DFT results

[r2SCAN] TiMn3 (Cm): states at the Fermi level = 0.60 per eV per atom
[r2SCAN] Ni₄As₃Se₅ (R3, no. 146): states at the Fermi level = 0.40 per eV per atom
[r2SCAN] SrPdAu₁₁ (C2/m, no. 12): states at the Fermi level = 0.27 per eV per atom
[r2SCAN] Sc₈Zn (I4/mmm, no. 139): states at the Fermi level = 1.13 per eV per atom
[r2SCAN] Hf₂Ni₃AgAl₂ (P3m1, no. 156): states at the Fermi level = 0.26 per eV per atom
[r2SCAN] La₂NiAu₂ (C2/m, no. 12): states at the Fermi level = 0.54 per eV per atom
[r2SCAN] BiTiS₂ (R3̄m, no. 166): states at the Fermi level = 0.55 per eV per atom
[r2SCAN] CaCoCuGe₂ (I4̄m2, no. 119): states at the Fermi level = 0.46 per eV per atom
[r2SCAN] Ti₁₀C₉ (C2/c, no. 15): states at the Fermi level = 0.25 per eV per atom
[r2SCAN] Co₃Ga (Pmmn, no. 59): states at the Fermi level = 0.69 per eV per atom
[r2SCAN] Y3NiRh2 (P-3m1): states at the Fermi level = 0.51 per eV per atom
[r2SCAN] Sr₂RhPtSn₄ (Amm2, no. 38): states at the Fermi level = 0.37 per eV per atom
[r2SCAN] Pt₂CdZn (P4/mmm, no. 123): states at the Fermi level = 0.23 per eV per atom
[r2SCAN] Mg₂HfCo₉ (R3̄m, no. 166): states at the Fermi level = 0.89 per eV per atom
[r2SCAN] Sr3Ag2 (P4/mbm): states at the Fermi level = 0.78 per eV per atom
[r2SCAN] RbRa₄F₁₀ (I4/mmm, no. 139): states at the Fermi level = 0.96 per eV per atom
[r2SCAN] Ti6Bi2N (P-3m1): states at the Fermi level = 0.88 per eV per atom
[r2SCAN] Fe₂Se₃ (C2/m, no. 12): states at the Fermi level = 0.21 per eV per atom
[r2SCAN] La₅Co₂Cu₅ (C2/m, no. 12): states at the Fermi level = 0.83 per eV per atom
[r2SCAN] Ti3PO (Cmcm): states at the Fermi level = 0.53 per eV per atom
[r2SCAN] RhTi₃S₆ (R3̄, no. 148): states at the Fermi level = 0.52 per eV per atom
[r2SCAN] MgRhIrGa (F4̄3m, no. 216): states at the Fermi level = 0.25 per eV per atom
[r2SCAN] Nb₃AuC₂ (P6₃/mmc, no. 194): states at the Fermi level = 0.40 per eV per atom
[r²SCAN+U+rVV10] CuPt2F12 (P-1): states at the Fermi level = 0.49 per eV per atom